{"compound": "Hg2Cd2SeSTe2", "space_group": "Pmm2", "system": "biaxially strained by -1% in the (001) plane", "method": "DFT (LDA)", "energy relative to the unstrained cell [meV/atom]": 0.904, "mean in-plane stress, positive in tension [GPa]": -0.458}